Calculations on B₄ThZr [No. 191] with PBEsol yield a ΔE_f of -0.8 eV atom⁻¹. Calculations on O₅S₂ [No. 2] with r²SCAN+rVV10 yield a density ρ of 2.49 g/cc, a ΔE vs. competing phases of 48 meV per atom and a cohesive energy of 3.99 eV atom⁻¹. Calculations on DyTaO4 [P2/c] with r²SCAN yield a density ρ of 9.24 g/cc and a ΔE vs. competing phases of -71 meV per atom. Calculations on Ge₄Ir₄Sr₃ [No. 217] with r²SCAN yield a mean atomic volume of 21 Å3/atom. Calculations on F₅K₂La [No. 123] with r²SCAN+rVV10 yield a magnetization M of 0.0 μB per atom. Calculations on LiTl2YCl6 [R-3] with HSE06 yield a calculated minimum direct band gap of 5.30 eV. Calculations on Bi₂IrZr₆ [No. 189] with PBEsol with the coupling to phonons yield a Sommerfeld coefficient of 21.78 mJ/(mol K²). Calculations on Os₂Tc [No. 194] with r²SCAN yield a mean atomic volume of 14 Å3/atom. With r²SCAN+rVV10, we obtain for nepheline (NaAlSiO4) [P63] a magnetization M of 0.0 μB per atom. Calculations on AsSi₂TeZr₂ [No. 99] with r²SCAN+rVV10, for the best-conducting or the mean polarisation yield an energy of the first plasmon for the polarisation of highest conductivity or averaged over polarisations of 18.67 eV. Calculations on Mg₂S₄Sn [No. 65] with r²SCAN with independent particles and r²SCAN's gap yield an ε_∞ (IPA) of 5.99 and a spread of the absorption onset energy E_onset between polarisations of 0.05 eV. Calculations on Si₂ON₂ (disilicon dinitride oxide) [No. 15] with r²SCAN yield an electron DOS mass of 1.15 m₀, a m*_e along the lightest axis of 0.55 m₀, a heaviest principal electron mass of 1.06 m₀, an energy separation to the next conduction band at the CBM of 1.76 eV, a hole density-of-states effective mass of 3.44 m₀ and an effective hole mass m_h* along the direction of smallest mass of 0.72 m₀.